crystal & space group & theory & remark & highest Γ-point phonon frequency [cm-1] \\
\hline
Pb2GeS2Se & I4/mmm, tetragonal & PBEsol & without LO-TO splitting & 164 \\